Simulation summary

We ran r2SCAN ΔSCF on r2SCAN+rVV10 geometries on an I atom (bonded to 3 La of the surface) of reacted SiH2I2 (split into H2ISi (on La and O) and I (on La)) on bare hexagonal La2O3(0001) (coverage 0.83 per nm²) (remark: not checked against measurements; other products may be lower; a little less sure, as it converged slowly) and found that its core-level I 3d5/2 binding-energy shift (relative to I bonded to Si in gaseous SiH2I2) is -3.19 eV and its final-state (screening) part of the I 3d5/2 shift (relative to I bonded to Si in gaseous SiH2I2) is -1.34 eV.
When an I atom (bonded to Hf, and to Hf of the surface; I-Hf 2.93 Å, I-surface Hf 3.18 Å) of intact adsorbed HfI4 on clean monoclinic HfO2(-111) slab (at a coverage of 0.76/nm²) is calculated with HSE06 ΔSCF on r2SCAN+rVV10 geometries (remark: not checked against measurements), the core-level I 3d5/2 binding-energy shift (relative to I bonded to Hf in gaseous HfI4) is -2.10 eV.